We ran DFT (r2SCAN) on BaAgP (I4_1md, #109) and found that its formation energy is -0.85 eV atom⁻¹.